Calculated properties

Crystal, Space group, System, Theory, Remark, Substitution energy [eV]
γ2-Mn5Al8, R3m, "Ag substituting for Mn (next to 6 Al and 6 Mn), 1 in 10", HSE06, doubtful: it includes the strain energy of another functional's geometry, -0.41